First-principles data

With rev-vdW-DF2, we obtain for the reaction Cu(iPr-amd)* → Cu* + iPr-amd* on Al-terminated θ-CuAl2(001) precovered with 3.8 CH3 per nm² (1.83 nm² cell, iPr-amd: N,N'-diisopropylacetamidinate) (remark: the surface itself rearranges; the layer rearranges into a lower form than its reference; the search may have missed a lower arrangement of the layer) a dTS(Cu-N), breaking bond of 2.74 Å, a modulus of the imaginary harmonic frequency of the transition structure on a rigid slab of 42 cm⁻¹, a net adsorbate charge at the transition state from Bader analysis of -1.68 e and a ZPE correction to the forward barrier of -0.02 eV.
Calculations on the reaction Cu(iPr-amd)* → Cu* + iPr-amd* on Cu(111) (iPr-amd: N,N'-diisopropylacetamidinate) with rev-vdW-DF2 yield a dTS(Cu-N), breaking bond of 3.59 Å, a modulus of the imaginary harmonic frequency of the transition structure on a rigid slab of 41 cm⁻¹, a net adsorbate charge at the transition state from Bader analysis of -0.46 e and a ZPE correction to the forward barrier of -0.02 eV.